Simulation summary

At the DFT (r2SCAN) level, AlHf4N5 in P3m1 shows a polarization contrast in reflectance at 800 nm of 9 points.